First-principles data

At the SevenNet-0 (machine-learned potential) level, Hf2N2S (P-3m1) shows a heat of formation of -1.81 eV per atom.

At the DFT (LDA) level, tetragonal barium niobium titanium oxide (Ba2NbTiO6) (P4/mmm) (-2% biaxial strain in the (110) plane) shows a calculated bandgap of 0.00 eV.

According to PBE+D3(BJ), trigonal Nb3WS7Se (P3m1) (+1% biaxial strain in the (0001) plane) (remark: doubtful) has a density of states N(E) averaged over approximately E_F ± 0.4 eV of 0.533 states/eV per atom.

According to PET-OMat-S (machine-learned potential), a nanosheet of BiSbSe2Te (-1% biaxial strain in its plane) (remark: without LO-TO splitting) has a highest-frequency Γ mode without LO–TO splitting of 184 cm-1.

At the GFN1-xTB (tight binding) level, trigonal Mo3WS7Te (P3m1) (+2% biaxial strain in the (0001) plane) shows a calculated bandgap of 0.40 eV.

At the SevenNet-0 (machine-learned potential) level, SiZr2TiO8 (I-4) shows an elastic stiffness constant C44 of 38.74 GPa.

According to DFT-PBE, SrPbSn2O6 (Pmm2) (on the lattice of BaPbSn2O6) (remark: doubtful) has a calculated minimum direct band gap of 1.559 eV.

According to SevenNet-0 (machine-learned potential), Ru3Co2Al5 (P2/m) has a Voigt–Reuss–Hill shear modulus of 63.52 GPa and a Hill-averaged Young's modulus of 170.9 GPa.

According to r2SCAN+D3(BJ), Re2S3Se (P-3m1) has a density of states N(E) averaged over approximately E_F ± 0.4 eV of 0.809 states/eV per atom.

At the DFT-PBE level, hexagonal Os-Hg-Pb compound Os4HgPb (P-6m2) shows a magnetization M of 0.27 μ_B/atom.

At the PET-MAD-S 1.6 (machine-learned potential) level, monoclinic Pd-Au-Sn compound PdAu3Sn2 (C2/m) shows a minimum optical phonon frequency ω_min at the Γ point (imaginary modes negative) of 25.76 cm-1.

According to DFT-PBEsol, trigonal ordered HgS0.5Se0.5 (P3m1) (+1% uniaxial strain along [0001]) (remark: without LO-TO splitting) has a highest-frequency Γ mode without LO–TO splitting of 242 cm-1.

According to GW (G₀W₀@LDA), cubic CsGeCl3 (Pm-3m) has a calculated minimum direct band gap of 1.868 eV.

According to DFT (r2SCAN), glaserite-type NaK3Se2O8 (P-3m1) (+1.5% uniaxial strain along [1-100]) has an electron band mass of 0.56 m₀.

According to PBE+D3(BJ), rhombohedral AsSbSeTe2 (R3m) (remark: without LO-TO splitting) has a highest-frequency Γ mode without LO–TO splitting of 199 cm-1.

According to DFT (r2SCAN), tetragonal Nb-Mo-Ru compound Nb2MoRu9 (P4/mmm) has a calculated bandgap of 0.00 eV.

According to DFT-PBEsol, MgCd2Mn3Te6 (P4/mmm) (at 2 GPa) has a calculated bandgap of 0.00 eV.

According to WC, orthorhombic Cu-Ni-Sn compound Cu2NiSn (Amm2) (+2% biaxial strain in the (001) plane) has a density of states N(E) averaged over approximately E_F ± 0.2 eV of 0.436 states/eV per atom.

According to SevenNet-l3i5 (machine-learned potential), hexagonal tantalum tungsten molybdenum phosphide (TaWMo2P4) (P-6m2) has a minimum optical phonon frequency ω_min at the Γ point (imaginary modes negative) of -140.1 cm-1.

According to DFT-PBEsol, trigonal Si3Ge2Sn (P3m1) (+1% uniaxial strain along [0001], other dimensions held) has a density of states N(E) averaged over approximately E_F ± 0.2 eV of 0.088 states/eV per atom.

At the PBE0 level, orthorhombic Ga2B2N3As (Pmm2) (on the lattice of Al2B2N3As) shows a calculated minimum direct band gap of 2.631 eV.

According to DFT-PBEsol, rhombohedral In2As2AlP5 (R3m) has a density of states N(E) averaged over approximately E_F ± 0.2 eV of 0.143 states/eV per atom.

According to GFN1-xTB (tight binding), In5PAs4 (I-4) (-1% biaxial strain in the (001) plane) has a minimum optical phonon frequency ω_min at the Γ point (imaginary modes negative) of 38.55 cm-1.

According to PET-MAD-S 1.6 (machine-learned potential), 24R-SiC (+2.4% biaxial strain in the (10-10) plane, other dimensions held) has a ΔE vs. the undeformed cell of 18.78 meV/atom and a mean in-plane stress (negative in compression) of 11.67 GPa.